formula & space group & theory & calculated bandgap [eV] \\
\hline
KBe$_{2}$NpBr$_{8}$ & R-3 & HSE06 & 3.78 \\
strontium iodate (Sr(IO$_{3}$)$_{2}$) & P-1 & HSE06 & 5.00 \\